{"formula": "Ca₂Cu₃Zn", "sg": "Fmmm", "case": "substitutional lanthanum impurity at the calcium site (next to 10 Cu and 2 Zn), substituted fraction x = 1/12", "xc": "r2SCAN meta-GGA", "DOS within ~0.4 eV of EF [states/eV per atom]": 0.477}
{"formula": "Sn3SiO8", "sg": "C222", "xc": "DFT-LDA", "computed band gap [eV]": 1.70}
{"formula": "rock-salt PbSe", "sg": "Fm-3m", "case": "substitutional nitrogen impurity at the selenium site, substituted fraction x = 1/16", "xc": "HSE06 hybrid DFT", "computed width of the largest electronic gap close to EF [eV]": 0.627, "computed energy gap between occupied and unoccupied states [eV]": 0.000, "experiment": "undoped PbSe (halite, Fm-3m): band gap 0.27 eV"}
{"formula": "ZrNb₂C₂", "case": "(100) film, about 10 Å thick, orientation given in the ordered crystal's axes, with boron in place of the outermost carbon", "xc": "HISS", "electron work function [eV]": 4.01}
{"formula": "ScZnCrO₄", "sg": "Imma", "case": "neutral zinc on the scandium site, simulation box of 28 atoms", "xc": "HSE06 hybrid DFT", "computed width of the largest electronic gap close to EF [eV]": 3.050, "computed energy gap between occupied and unoccupied states [eV]": 0.000, "total spin magnetic moment of the cell [Bohr magnetons]": 1, "largest local magnetic moment (spin contribution) [Bohr magnetons]": 2.569}
{"formula": "Ta₂Fe₃Ga", "sg": "P6₃/mmc", "case": "substitutional lead impurity at the gallium site, substituted fraction x = 1/6", "xc": "DFT (PBEsol)", "ΔE_sub [eV]": 2.97}
{"formula": "AlSeAt", "sg": "C2/m", "case": "substitutional tellurium impurity at the selenium site, substituted fraction x = 1/12", "xc": "mTASK", "computed width of the largest electronic gap close to EF [eV]": 2.763, "computed energy gap between occupied and unoccupied states [eV]": 2.763}
{"formula": "Ti₃Bi", "sg": "I4/mcm", "xc": "r2SCAN meta-GGA", "volume per atom [Å^3/atom]": 19.2}
{"formula": "BiAlO₃", "sg": "Pcca", "case": "(001) slab, 14.7 Å thick film", "xc": "SOGGA", "EA [eV]": 3.53}
{"formula": "La₃LuO₆", "sg": "R-3", "case": "neutral oxygen monovacancy (site 2 of 2), simulation box of 40 atoms", "xc": "HSE06 hybrid DFT", "mean outward relaxation of the nearest neighbours around the defect [angstrom]": 0.061, "maximum atomic displacement in the host lattice [angstrom]": 0.077}
{"formula": "ZrSn₂Se₆", "case": "sheet", "xc": "r2SCAN meta-GGA", "ionization potential (IP) [eV]": 6.47}
{"formula": "LaMnFeSi₂", "sg": "I-4m2", "case": "(100) slab, 5.9 Å thick film", "xc": "HSEsol", "electron work function [eV]": 3.77}